DFT results

Within scalar-relativistic PBE0, a single gas-phase pair of neutral Re and Os atoms (lowest electronic state found, relative to the separate atoms) (remark: not checked against measurements; lacks spin-orbit coupling, which matters here) is found to have a potential energy of interaction with the atoms 1.8 Å apart of -0.755 eV and a potential energy of interaction with the atoms 2 Å apart of -2.744 eV.